DFT results

Compound & Space group & Case & Functional & Substitution energy [eV] \\
\hline
PbO₂ & #62 & Al at the Pb position, 1 in 8 & r²SCAN & -2.8 \\
Co₇B₃ & #186 & Mn at the Co position (site 1 of 3), 1 in 28 & PET-OMat-S (machine-learned potential) & -0.1 \\